Simulation summary

Re4S5Se3 (Pm), -4.5% biaxial strain in the (001) plane, other dimensions held / optB88-vdW / density of states within about 0.4 eV of the Fermi energy 0.290 states/eV per atom
Ca3MnReSe7 (I4mm) / PBE / density of states within about 0.4 eV of the Fermi energy 0.485 states/eV per atom / spin polarization ratio near the Fermi energy 0.27 % / largest on-site spin moment 3.799 μ_B
TeMoO$_6$ (P2$_1$/m, No. 11), in the WMoO$_6$ lattice / revTPSS (remark: doubtful) / density of states within about 0.4 eV of the Fermi energy 0.130 states/eV per atom
GaMn$_3$Li$_2$O$_8$ (R-3m, No. 166) / PBEsol / density of states within about 0.4 eV of the Fermi energy 0.247 states/eV per atom / spin polarization ratio near the Fermi energy -95.47 % / largest on-site spin moment 2.508 μ_B